Calculated properties

InGaZnO$_4$ in a low-density amorphous state at 5.53 g/cm³, O atom (bonded to 1 Ga and 2 Zn at 1.84 to 1.95 Å), defect-free, quenched sample 8 by HSE06 on r²SCAN geometries (remark: such values missed their lab check; a learned potential made the glass) -> electric quadrupole coupling constant C_Q of the O-17 nucleus 5.78 MHz
amorphous indium-gallium oxide (3:1 In:Ga), O atom (bonded to 3 In at 2.02 to 2.08 Å), defect-free, quenched sample 1 by r2SCAN (remark: such values missed their lab check; a learned potential made the glass) -> electric quadrupole coupling constant C_Q of the O-17 nucleus 5.36 MHz, quadrupolar asymmetry 0.18
amorphous oxide with a metal composition of In:Ga:Zn = 2:3:1, O atom (bonded to 2 In and 1 Zn; to 1 In, 1 Ga and 1 Zn without the defect; 2.45 Å from the defect) at an O vacancy holding two H (charge 0; as two H on metals; the missing O was bonded to 2 In, 1 Ga and 1 Zn; nearest metals In at 1.8 Å, Ga at 2.1 Å, Zn at 2.4 Å, In at 2.4 Å and In at 3.4 Å) by r2SCAN (remark: such values missed their lab check; a learned potential made the glass) -> electric quadrupole coupling constant C_Q of the O-17 nucleus 4.54 MHz, quadrupolar asymmetry 0.05
amorphous oxide with a metal composition of In:Ga:Zn = 2:1:1, O atom (bonded to 1 In, 1 Ga and 2 Zn; 3.32 Å from the defect) at an O vacancy (charge 0; the missing O was bonded to 3 In and 1 Zn; nearest metals Zn at 1.7 Å, In at 2.1 Å, In at 2.1 Å, In at 2.6 Å and In at 3.5 Å) by r2SCAN (remark: such values missed their lab check; a learned potential made the glass; the sign means little, as η is near 1) -> electric quadrupole coupling constant C_Q of the O-17 nucleus 2.40 MHz, quadrupolar asymmetry 0.91
amorphous oxide with a metal composition of In:Ga:Zn = 1:3:6, O atom (bonded to 2 Ga and 2 Zn at 1.92 to 2.03 Å), defect-free, quenched sample 3 by r2SCAN (remark: such values missed their lab check; a learned potential made the glass) -> electric quadrupole coupling constant C_Q of the O-17 nucleus -1.95 MHz, quadrupolar asymmetry 0.64
amorphous oxide with a metal composition of In:Ga:Zn = 2:2:1, O atom (bonded to 2 In and 1 Ga at 1.89 to 2.12 Å), defect-free, quenched sample 6 by r²SCAN with semicore states (remark: such values missed their lab check; a learned potential made the glass) -> electric quadrupole coupling constant C_Q of the O-17 nucleus 5.58 MHz
amorphous oxide with a metal composition of In:Ga:Zn = 10:1:1, O atom (neighbours Ga at 1.88 Å (which has 4 O), In at 2.09 Å (5 O), In at 2.18 Å (5 O), In at 2.58 Å (6 O); 2.48 Å from the defect) at an O vacancy (charge +2; the missing O was bonded to 3 In; nearest metals In at 2.3 Å, In at 2.3 Å, In at 2.5 Å, In at 3.1 Å and In at 3.2 Å) by HSE06 on r²SCAN geometries (remark: such values missed their lab check; a learned potential made the glass) -> electric quadrupole coupling constant C_Q of the O-17 nucleus 3.46 MHz, quadrupolar asymmetry 0.55
amorphous In-Ga-Zn oxide (In:Ga:Zn = 5:1:6), O atom (bonded to 2 In and 2 Zn; 3.64 Å from the defect) (the higher in coupling of 2 such) at an O vacancy holding one H (charge -1; as H on metal; the missing O was bonded to 1 In, 1 Ga and 1 Zn; nearest metals In at 1.7 Å, In at 2.0 Å, In at 2.3 Å, Zn at 2.3 Å and Zn at 3.7 Å) by LAK on r²SCAN geometries (remark: such values missed their lab check; a learned potential made the glass; the structure isn't a minimum in HSE06; metals trap two of the electrons, and in HSE06 such forms are almost never as stable as charge +1) -> electric quadrupole coupling constant C_Q of the O-17 nucleus -3.07 MHz
amorphous oxide with a metal composition of In:Ga:Zn = 2:1:3, O atom (bonded to 1 In, 1 Ga and 1 Zn; 3.19 Å from the defect) at an O vacancy (charge +2; the missing O was bonded to 2 In, 1 Ga and 1 Zn; nearest metals In at 2.2 Å, Ga at 2.3 Å, In at 2.3 Å, Zn at 2.9 Å and Zn at 3.4 Å) by r2SCAN (remark: such values missed their lab check; a learned potential made the glass; includes a lasting rearrangement of the glass) -> electric quadrupole coupling constant C_Q of the O-17 nucleus 3.69 MHz, quadrupolar asymmetry 0.42
amorphous In-Ga-Zn oxide (In:Ga:Zn = 4:2:3), O atom (bonded to 1 In and 3 Zn at 1.89 to 2.18 Å), defect-free, quenched sample 3 by r²SCAN with semicore states (remark: such values missed their lab check; a learned potential made the glass) -> electric quadrupole coupling constant C_Q of the O-17 nucleus 2.38 MHz
amorphous oxide with a metal composition of In:Ga:Zn = 1:3:2, O atom (bonded to 1 In and 2 Ga at 1.85 to 2.13 Å), defect-free, quenched sample 3 by LAK on r²SCAN geometries (remark: such values missed their lab check; a learned potential made the glass) -> electric quadrupole coupling constant C_Q of the O-17 nucleus 4.61 MHz
amorphous In-Ga-Zn oxide (In:Ga:Zn = 1:1:4), O atom (bonded to 4 Zn; 3.35 Å from the defect) at an O vacancy holding two H (charge 0; as two H on metals; the missing O was bonded to 1 Ga and 2 Zn; nearest metals Zn at 1.8 Å, Zn at 1.9 Å, Ga at 2.4 Å, Zn at 3.3 Å and Ga at 3.3 Å) by HSE06 on r²SCAN geometries (remark: such values missed their lab check; a learned potential made the glass) -> electric quadrupole coupling constant C_Q of the O-17 nucleus -1.86 MHz
amorphous indium-zinc oxide (2:1 In:Zn), O atom (bonded to 3 In and 1 Zn; 3.91 Å from the defect) at interstitial H (charge -1; as H on metal; nearest metals Zn at 1.7 Å, In at 1.8 Å, Zn at 3.0 Å, In at 3.2 Å and In at 3.3 Å) by r2SCAN (remark: such values missed their lab check; a learned potential made the glass; usually not the lowest form at this charge; the sign means little, as η is near 1) -> electric quadrupole coupling constant C_Q of the O-17 nucleus 1.72 MHz, quadrupolar asymmetry 0.95
amorphous oxide with a metal composition of In:Ga:Zn = 2:1:2, O atom (bonded to 2 In, 1 Ga and 1 Zn; 2.78 Å from the defect) at an O vacancy (charge 0; the missing O was bonded to 1 In, 1 Ga and 2 Zn; nearest metals Zn at 1.5 Å, Ga at 1.7 Å, In at 1.9 Å, Zn at 2.6 Å and Zn at 3.6 Å) by LAK on r²SCAN geometries (remark: such values missed their lab check; a learned potential made the glass) -> electric quadrupole coupling constant C_Q of the O-17 nucleus -3.54 MHz
amorphous oxide with a metal composition of In:Ga:Zn = 5:1:3, O atom (bonded to 3 In at 2.02 to 2.11 Å), defect-free, quenched sample 2 by HSE06 on r²SCAN geometries (remark: such values missed their lab check; a learned potential made the glass) -> electric quadrupole coupling constant C_Q of the O-17 nucleus 4.55 MHz
amorphous oxide with a metal composition of In:Ga:Zn = 3:1:2, O atom (bonded to 2 In, 1 Ga and 1 Zn; to 2 In and 1 Ga without the defect; 3.72 Å from the defect) at interstitial H (charge +1; as a hydroxyl; nearest metals Zn at 2.3 Å, Zn at 2.3 Å, Zn at 2.5 Å, In at 2.6 Å and In at 2.7 Å) by HSE06 on r²SCAN geometries (remark: such values missed their lab check; a learned potential made the glass) -> electric quadrupole coupling constant C_Q of the O-17 nucleus 3.71 MHz
amorphous oxide with a metal composition of In:Ga:Zn = 4:1:1, O atom (bonded to 2 In, 1 Ga and 1 Zn; 2.96 Å from the defect) at an O vacancy holding one H (charge +1; as H on metal; the missing O was bonded to 1 In and 2 Ga; nearest metals Ga at 1.8 Å, In at 2.3 Å, Ga at 2.7 Å, In at 3.6 Å and In at 3.6 Å) by HSE06 on r²SCAN geometries (remark: such values missed their lab check; a learned potential made the glass; the sign means little, as η is near 1) -> electric quadrupole coupling constant C_Q of the O-17 nucleus 2.41 MHz